| compound | symmetry | theory | remark | energy of mixing from SrPbTi2O6 and CaPbTi2O6 in the P4/mmm structure [meV/atom] |
|---|---|---|---|---|
| SrCaPb2Ti4O12 | I4/mmm | B3LYP | doubtful: it includes the strain energy of another functional's geometry | 0.620 |